First-principles data

| Crystal | Space group | Functional | Result |
|---|---|---|---|
| NbW2Mo2 | Cm | GGA-PBE | shortest interatomic distance d_min 2.727 Å |
| ordered Ga0.25Al0.75Sb | Pm | PET-MAD-S 1.6 (machine-learned potential) | θ_D from the mean sound velocity 268.1 K |